First-principles data

[MACE-MPA-0 (machine-learned potential)] La₃CBi [Pm3̄m, cubic]: G_H = 23.34 GPa, E_Hill = 61.00 GPa, C11 = 85.45 GPa, C12 = 36.24 GPa, C44 = 22.53 GPa, Hill-averaged Poisson ratio = 0.307
[r2SCAN+SOC] Ca₃PdIn₃Ge₂ [P6̄2m, hexagonal], (101̄0) face, 18.9 Å film (remark: doubtful: it includes the strain energy of another functional's geometry): surface energy = 0.94 J m-2
[PBEsol] SrSn₂Se₃ [P3̄m1, trigonal]: min. optical phonon freq. at Γ (imag. as negative) = 47.48 cm⁻¹
[r2SCAN+D3(BJ)-ATM] Cs2Ba3Cu2Sb2S10 [P-1], Sn substituting for Sb, 1 in 4: ΔE_sub = 0.29 eV